Simulation summary

Within transition-state theory on rev-vdW-DF2//r2SCAN+rVV10, the reaction HCOOH → O2CH* + H* (by O-H scission, opening one of the surface's Si-O bonds) on methylated amorphous SiO2 (a model of SiOCH), with 2.8 Si-CH3 and 1.4 OH per nm² (1.45 nm² cell, gas at 10 Pa) (remark: this method missed its lab check on sticking probabilities; one patch of a glass that a learned potential made; the product can fall back, so it assumes a further step that takes 1 s; the slab may have a lower form; with estimated vibrations) is found to have a log10 of the site-normalised net rate (s⁻¹) at 150 °C, parallel reactions not considered of -18.0, a log10 of the site-normalised net rate (s⁻¹) at 250 °C, parallel reactions not considered of -17.3, a log10 of the site-normalised net rate (s⁻¹) at 350 °C, parallel reactions not considered of -16.9 and a log10 of the site-normalised net rate (s⁻¹) at 450 °C, parallel reactions not considered of -16.5.